DFT results

DFT-r2SCAN run on interface between Si4O5N2 and Si(001), Si dangling bond (backed by three Si, a centre of the Pb family) with added NH2 near the interface, d_int = 0.9 Å (in Si, from interface #1) (remark: one site in one model; this method missed its lab check) finished: N-H bond length (charge state 0) = 1.014 Å, harmonic N-H stretch wavenumber (charge state 0) = 3482 cm-1, anharmonic N-H stretch wavenumber (charge state 0) = 3321 cm-1, harmonic N-D stretch wavenumber (charge state 0) = 2544 cm-1, anharmonic N-D stretch wavenumber (charge state 0) = 2458 cm-1
DFT-r2SCAN run on N dangling bond (back-bonded to two Si atoms) with added H near the Si3N4/Si(001) interface, d_int = 0.6 Å (in Si, from interface #1) (remark: one site in one model; this method missed its lab check) finished: N-H bond length (charge state 0) = 1.028 Å, harmonic N-H stretch wavenumber (charge state 0) = 3301 cm-1, anharmonic N-H stretch wavenumber (charge state 0) = 3110 cm-1, harmonic N-D stretch wavenumber (charge state 0) = 2412 cm-1, anharmonic N-D stretch wavenumber (charge state 0) = 2311 cm-1
DFT-r2SCAN run on N dangling-bond site backed by two Si with H added, close to the Si3N4/polar-Al0.25Ga0.75N interfaces, 4.6 Å deep in a-Si3N4 on N-face Al0.25Ga0.75N (000-1), interface 2 (remark: one site in one model; this method missed its lab check) finished: N-H bond length (charge state 0) = 1.017 Å, harmonic N-H stretch wavenumber (charge state 0) = 3476 cm-1, anharmonic N-H stretch wavenumber (charge state 0) = 3328 cm-1, harmonic N-D stretch wavenumber (charge state 0) = 2540 cm-1, anharmonic N-D stretch wavenumber (charge state 0) = 2460 cm-1